Computed values

According to r2SCAN with spin–orbit coupling, AlAsS3 (C2/m) (remark: The undoped crystal's own electrons and holes change the coefficient by 10 μV/K or more up to 10¹⁸ per cm³ at 900 K, and the second set's often at heavier doping and lower temperature too. Those values hang on the gap, and on giving electrons and holes the same relaxation time. r2SCAN usually makes a gap too narrow. HSE06 gives these bands a gap of 1.98 eV) has a undoped Seebeck coefficient with scattering by density of states (900 K) of -728 μV/K.

According to r2SCAN+rVV10, Ba2MgP2 (Cmc21) has a mean phonon frequency (Ba) of 88 cm-1, a mean phonon frequency (Mg) of 223 cm-1 and a mean phonon frequency (P) of 209 cm-1.

At the HSE06 level, CaAgPO4 (#63) shows an electronic permittivity of 3.07, a refractive index of 1.75, a birefringence of 0.038, a reflectance below the gap of 0.074 and an electronic polarisability of 8.75 Å³ per formula unit.

According to r2SCAN+rVV10, CsP7 (Pbcm) has a rms displacement along one axis at 0 K (Cs) of 0.052 Å and a rms displacement along one axis at 0 K (P) of 0.059 Å.

According to r²SCAN, Sr2LaTaN4 (#31) has an electron Frohlich coupling of 1.87, an electron polaron binding of 106 meV, an electron polaron mass of 1.5 m_e and a mean longitudinal polar phonon of 55 meV.

At the r2SCAN+rVV10 and r2SCAN level, CsBi2Br7 (#2) shows a strongest infrared line of 130 cm-1, a strongest infrared line's intensity of 262 km/mol, a total infrared intensity of 1417 km/mol and a highest polar longitudinal frequency of 202 cm-1.

According to r²SCAN, BaNb4O6 (#123) (at 600 K) has a frequency below which heat is carried (50%) of 133 cm-1 and a frequency below which heat is carried (90%) of 372 cm-1.

At the r²SCAN level, GeSi3O8 (#154) (at 600 K) shows a cubic forces at classical thermal displacements percent of harmonic of 18, a four phonon percent of heat carrying phonons scattering of 35 and a tunnelling percent of conductivity of 36.

According to r2SCAN and r2SCAN+rVV10, monoclinic germanium monoarsenide has a static dielectric constant of 13.9.

At the r2SCAN and r2SCAN+rVV10 level, rock-salt strontium monoselenide (#225) shows a highest polar longitudinal frequency of 206 cm-1. In the lab, it shows a zone-centre LO phonon of 201 cm⁻¹.

According to r2SCAN+U, TaVO4 (#13) has a rms displacement along one axis at 298 K (Ta) of 0.056 Å, a rms displacement along one axis at 298 K (V) of 0.059 Å and a rms displacement along one axis at 298 K (O) of 0.071 Å.

According to r²SCAN, Ba2ZrTiN4 (#99) (at 600 K) has a lattice thermal conductivity (a) of 3.5 W/(m K), a lattice thermal conductivity (b) of 3.5 W/(m K) and a lattice thermal conductivity (c) of 2.4 W/(m K).